First-principles data

We ran rev-vdW-DF2 on the reaction MoCp(CO)2(NO)* + O* → Mo(cyclo[CCHCHCHCH])(CO)2(NO)* + OH* on Mo(321) (remark: this method missed its lab check) and found that its transition-state energy relative to the separately adsorbed reactants is 2.01 eV. We ran ωB97M-V//ωB97X-D3(BJ) on the gas-phase dissociative electron attachment e⁻ + MoOCl(OMe) → MoOCl + OCH3⁻ (remark: not checked against measurements) and found that its thermochemical threshold at 0 K is 2.60 eV. When interstitial H in non-crystalline Ga-Zn oxide of metal ratio Ga:Zn = 5:1 (174-atom sample no. 2) is calculated with r2SCAN + transition-state theory (remark: a learned potential made the glass; not checked against measurements), the proton diffusivity relative to that of the deuteron at 100 °C is 1.2, the proton diffusivity relative to that of the deuteron at 200 °C is 1.2, the proton diffusivity relative to that of the deuteron at 300 °C is 1.2 and the proton diffusivity relative to that of the deuteron at 400 °C is 1.2. When N on C's site next to a vacancy of C in 3C-SiC [F-43m] (in its lowest form at each charge) is calculated with HSE06 (remark: a charge isn't stable at this strain; not checked against measurements), the formation energy relative to the unstrained crystal at -2% biaxial strain in the (001) plane, most stable orientation, defect charge 0 is -213 meV and the formation energy relative to the unstrained crystal at +2% biaxial strain in the (001) plane, most stable orientation, defect charge 0 is 20 meV. When the gas-phase ion-pair formation e⁻ + 1,3,5-C6H3F3 → C6H2F3⁺ (SMILES Fc1[c]c(F)cc(F)c1) + H⁻ + e⁻ (parent molecule: 1,3,5-trifluorobenzene) is calculated with ωB97M-V//ωB97X-D3(BJ) (remark: not checked against measurements), the thermochemical threshold at 0 K is 13.78 eV. When the germanium–chromium complex (Ge_Si–Cr_i) in diamond cubic Si (charge +1, spin 5/2, about C2v symmetry, nucleus: Cr with 9 Si at 2.47 to 2.76 Å and 1 Ge at 2.78 Å, part of the defect and with the most spin) is calculated with r2SCAN on HSE06 geometries, the net unpaired spin inside the atomic Voronoi polyhedron is 3.757 electrons. We ran r2SCAN+rVV10 on imidazole adsorbed on bare W(110) (coverage 0.88 per nm², intact) and found that its adsorbate charge state from Bader charge analysis (net charge, electron gain negative) is -1.34 e and its change in work function on adsorption (ΔΦ) is -0.94 eV. We ran ωB97X-D3(BJ) on the reactant complex (RC) of the oxidative addition RhCl(PF3)(g) + HCl(g) → RhHCl2(PF3)(g) (triplet) and found that its scissile Cl–H bond distance is 1.31 Å, its Cl-H Mayer bond order (bond broken by the reaction) is 0.88, its Rh–Cl distance (bond formed in the reaction) is 2.86 Å, its MBO(Rh–Cl) for the bond formed during the reaction is 0.26, its Rh–H distance (bond formed in the reaction) is 2.69 Å and its MBO(Rh–H) for the bond formed during the reaction is 0.00. When a Zn atom (with a share of the trapped electrons; neighbours O at 1.96, 2.00 and 2.15 Å; nearest metal Zn at 2.60 Å; 1.76 Å from the defect) at an O vacancy holding one H (charge -1; as H on metal; the missing O was bonded to 1 In and 3 Zn; nearest metals Zn at 1.5 Å, Zn at 1.8 Å, In at 2.0 Å, Zn at 2.5 Å and Zn at 3.1 Å) in amorphous In-Zn-O with In:Zn = 1:3 is calculated with HSE06 on r2SCAN geometries (remark: such values missed their lab check; a learned potential made the glass; it may ionize in a larger cell; metals trap two of the electrons, and in HSE06 such forms are almost never as stable as charge +1), the ⁶⁷Zn C_Q is 16.7 MHz and the EFG asymmetry parameter η is 0.67. When rhodium at an interstitial site (Rh_i) in beta-Si3N4 (net spin 1 μB at charge 0 and 0 μB at charge -1) is calculated with DD-r2SCAN (remark: such values missed their lab check), the vertical emission energy for radiative electron capture at charge state 0 is 1.02 eV, the vertical optical transition energy for electron ionization at q = -1 is 3.36 eV, the photon energy of vertical emission on hole capture at charge -1, if radiative is 3.59 eV and the optical ionization energy (vertical) for hole detrapping from charge 0 is 5.93 eV. When AlCl3 on the bare rhodium (111) surface (coverage 1.01 per nm², intact) is calculated with rev-vdW-DF2 (remark: the same calculation in r2SCAN+rVV10 missed its lab check; at best metastable, as a reacted form is lower in r2SCAN+rVV10), the adsorption energy E_ads, with ½ E(Al2Cl6) as the adsorbate reference is -1.52 eV. When boron at the silicon position (B_Si) in low quartz (SiO2) (net spin 1 μB at charge 0 and 0 μB at charge -1) is calculated with HISS + one-dimensional multiphonon theory with HSE06 coupling (remark: one vibration describes it poorly; the carrier changes its orbital on the way; from an extrapolated curve; other routes probably dominate; such values missed their lab check badly, and real capture can be far faster), the σp (direct multiphonon, 300 K, q = -1) is 7.7e-15 cm². When a surface In atom (bonded to 2 F and 4 O; 2.1 Å below the surface's top heavy atom; one of 7 alike) of fluorinated (111) face of bixbyite-structured In2O3 carrying 10.1 fluorine atoms per square nanometer is calculated with r2SCAN+rVV10 (remark: one of several forms of this termination), the shortest In–F bond length is 2.15 Å, the length of the longest indium–fluorine bond is 2.16 Å, the shortest In–O bond length is 2.17 Å and the length of the longest indium–oxygen bond is 2.28 Å. We ran r2SCAN on monoclinic (P21/c) HfO2 with La on 12.5% and Ge on 6.25% of cation sites and compensating vacancies on 3.12% of O sites (stress-free, one quasi-random Hf26La4Ge2O62 cell) (remark: the monoclinic phase is strongly distorted) and found that its orientationally averaged static dielectric constant, clamped cell is 20.0, its lowest eigenvalue of the clamped static dielectric tensor is 16.5, its intermediate principal clamped static permittivity ε^S is 20.9 and its largest principal static relative permittivity ε^S is 22.6. We ran DD-r2SCAN on osmium at the hafnium position (Os_Hf) in baddeleyite-type HfO2 (net spin 0 μB at charge -2 and 1 μB at charge -3) (remark: a lower electronic state was found; one charge is never the lowest (negative U); one vibration describes it poorly; the host also self-traps holes; such values missed their lab check) and found that its emission bandwidth at 0 K for hole capture by a center of charge -3 is 0.39 eV. When tetrakis(dimethylamido)titanium adsorbed on a full inhibitor layer of bis(dimethylamino)dimethylsilane (bound by SiMe2(NMe2)2 → SiC6H17N2* + ½ H2; 1.9 per nm²), less one molecule per cell, on clean (0001) surface of ruthenium (1.57 nm² cell, gas at 10 Pa) is calculated with transition-state theory on r2SCAN+rVV10 (remark: not checked against measurements; it binds more strongly between the inhibitors; rates may be too high at low temperature; with estimated vibrations), the log10(equilibrium coverage) of the molecularly adsorbed species at 250 °C, as a fraction of sites and with reactions neglected is -4.2.